Simulation summary

- Pb4Sn2S4TeSe (Amm2): SevenNet-0 (machine-learned potential) volume 29 Å^3/atom
- In2HfNbSi2 (#164): SevenNet-0 (machine-learned potential) elastic stiffness constant C11 134.5 GPa, elastic stiffness constant C12 165.4 GPa, elastic stiffness constant C13 83.54 GPa, elastic stiffness constant C33 188.6 GPa, elastic stiffness constant C44 4.84 GPa